| Formula | Symmetry | Theory | Volume [Å³ per atom] |
|---|---|---|---|
| triclinic ZrMoO4 | P-1, no. 2 | DFT-r2SCAN | 11.5 |
| cubic TaVMn2 | Fm-3m, no. 225 | DFT-r2SCAN | 12.9 |
| triclinic Cu5InTe4 | P-1, no. 2 | r2SCAN+rVV10 | 23.1 |
| orthorhombic In3WO6 | Amm2, no. 38 | DFT-r2SCAN | 16.1 |
| Sr3ZrSe5 | C2/m | r2SCAN+rVV10 | 31.5 |
| trigonal Cr2SnTe5 | P3, no. 143 | r2SCAN+rVV10 | 27.6 |
| monoclinic CrReF7 | P21, no. 4 | r2SCAN+U+rVV10 | 13.3 |
| monoclinic Sr3GdAl8O16 | P21, no. 4 | DFT-r2SCAN | 13.8 |